A C atom (in C4H13N2Si; bonded to 3 H and N; one of 4 alike) of the adsorbed product of the step O-H* + SiH(NMe2)3 → O-SiH(NMe2)2* + HNMe2 on amorphous SiO2 with 4.1 OH per nm² (coverage 0.69 per nm²) was studied in r²SCAN+rVV10 (remark: one small patch, and a learned potential made the glass; the surface is metastable, as it has a lower form; the product may have lower forms), where its min. C-H bond distance equals 1.09 Å, its longest C–H bond length equals 1.10 Å, its interatomic distance between bonded C and N atoms equals 1.45 Å and its z coordinate relative to the highest non-hydrogen atom of the slab without adsorbate equals 1.6 Å.